DFT results

According to SevenNet-l3i5+D3(BJ) (machine-learned potential), a fergusonite samarium niobate(110) slab (9.7 Å thick layer) has an E$_{surf}$ of 1.28 J/m^2.
According to r²SCAN+rVV10, the (100) surface of Ca2MgNi2 (space group Immm) (6.2 Å film) has an E$_{surf}$ of 1.13 J/m^2.
According to HSE, the (100) surface of Mg2CuInS4 (space group I-42m) (11.2 Å film) has an E$_{surf}$ of 1.14 J/m^2.
According to r²SCAN+SOC, the (11-20) surface of Na2CdSTe (space group P3m1) (6.8 Å film) (remark: doubtful: it includes the strain energy of another functional's geometry) has an E$_{surf}$ of 0.41 J/m^2.
At the GGA-PBEsol level, an orthorhombic MnPZr(010) slab (space group Pnma, no. 62) (7.2 Å thick layer) shows an E$_{surf}$ of 2.50 J/m^2.
According to PET-OMat-S (machine-learned potential), a GaNTi$_{2}$ MAX phase(10$\bar{1}$0) slab (5.2 Å thick layer) has an E$_{surf}$ of 2.11 J/m^2.
At the HSE03 level, the (001) surface of Ti2TaSi6 (space group C222) (13.1 Å film) (remark: doubtful: it includes the strain energy of another functional's geometry) shows an E$_{surf}$ of 2.22 J/m^2.
According to GGA-PBEsol, a monoclinic N$_{2}$TiZr(010) slab (space group C2/m, no. 12) (7.8 Å thick layer) has an E$_{surf}$ of 2.87 J/m^2.
At the r²SCAN level, a tetragonal Au$_{2}$IrZn$_{5}$(100) slab (space group I4/mmm, no. 139) (10.0 Å thick layer) (remark: doubtful: the cells may differ in a second way, such as a distortion that only some of them made, so their differences needn't come from the stated change) shows an E$_{surf}$ of 1.25 J/m^2.
At the GGA-PBEsol level, a rhombohedral Al$_{5}$AsP$_{2}$Sb$_{2}$(11$\bar{2}$0) slab (space group R3m, no. 160) (8.2 Å thick layer) shows an E$_{surf}$ of 0.64 J/m^2.
At the HSE level, a perovskite NaO$_{3}$Os(001) slab (10.6 Å thick layer) (remark: doubtful: it includes the strain energy of another functional's geometry) shows an E$_{surf}$ of 1.11 J/m^2.
At the LDA level, a tetragonal lanthanum vanadate(001) slab (space group I4$_{1}$/a, no. 88) (14.8 Å thick layer) (remark: doubtful: it includes the strain energy of another functional's geometry) shows an E$_{surf}$ of 0.83 J/m^2.
At the MACE-MPA-0 (machine-learned potential) level, the (10-11) surface of Fe4Ni (space group R-3m) (8.4 Å film) shows an E$_{surf}$ of 2.29 J/m^2.
At the r²SCAN level, a trigonal Al$_{2}$AsB$_{2}$P$_{3}$(11$\bar{2}$0) slab (space group P3m1, no. 156) (8.8 Å thick layer) shows an E$_{surf}$ of 0.34 J/m^2.
According to TM, a tetragonal Hf$_{2}$RuSi$_{2}$(100) slab (space group P4/mbm, no. 127) (9.4 Å thick layer) (remark: doubtful: it includes the strain energy of another functional's geometry) has an E$_{surf}$ of 2.78 J/m^2.
At the r²SCAN level, the (010) surface of Al3PAs2 (space group Cmc21) (10.3 Å film) shows an E$_{surf}$ of 0.82 J/m^2.